Y2ZrCo (space group Pnma) | DFT-r2SCAN | maximum ρλ over the transport axes: 27.4 ×10⁻¹⁶ Ω m² | spin polarization of the current: 1 %
SrCaLa2S4 (space group P2/m) | r2SCAN+rVV10 | maximum ρλ over the transport axes: 25.9 ×10⁻¹⁶ Ω m²
AgAu6Al2 (space group C2/m) | DFT-r2SCAN | maximum ρλ over the transport axes: 15.6 ×10⁻¹⁶ Ω m²
CuPd2S4 (space group Cmmm) | DFT-r2SCAN | maximum ρλ over the transport axes: 201 ×10⁻¹⁶ Ω m²
Ni2Pd3Cu (space group P4/mmm) | DFT-r2SCAN | maximum ρλ over the transport axes: 10.1 ×10⁻¹⁶ Ω m² | spin polarization of the current: 44 %
LuPdAs (space group P-62m) | DFT-r2SCAN | maximum ρλ over the transport axes: 152 ×10⁻¹⁶ Ω m²
Nb3V2Mo3 (space group Immm) | DFT-r2SCAN | maximum ρλ over the transport axes: 14.6 ×10⁻¹⁶ Ω m²
Ti2Pt2Zn (space group P4/mbm) | DFT-r2SCAN | maximum ρλ over the transport axes: 30.7 ×10⁻¹⁶ Ω m²
Ru2HfAl (space group P4/mmm) | DFT-r2SCAN | maximum ρλ over the transport axes: 12.4 ×10⁻¹⁶ Ω m²
MnGaRuO6 (space group P42nm) | r2SCAN+U | maximum ρλ over the transport axes: 899 ×10⁻¹⁶ Ω m² | spin polarization of the current: 51 %
La2MgZn3In4 (space group P-4m2) | DFT-r2SCAN | maximum ρλ over the transport axes: 32.7 ×10⁻¹⁶ Ω m²
Hf4S (space group P2/c) | DFT-r2SCAN | maximum ρλ over the transport axes: 29.4 ×10⁻¹⁶ Ω m²
Ca6Au5In (space group Cmmm) | DFT-r2SCAN | maximum ρλ over the transport axes: 16.1 ×10⁻¹⁶ Ω m²
Ca2Pt3Si (space group P6_3/mmc) | DFT-r2SCAN | maximum ρλ over the transport axes: 37.0 ×10⁻¹⁶ Ω m²
Ce3Pt3InSn2 (space group Amm2) | DFT-r2SCAN | maximum ρλ over the transport axes: 78.0 ×10⁻¹⁶ Ω m²
Sr2CaBiO6 (space group R-3) | DFT-r2SCAN | maximum ρλ over the transport axes: 43.2 ×10⁻¹⁶ Ω m² | spin polarization of the current: -100 %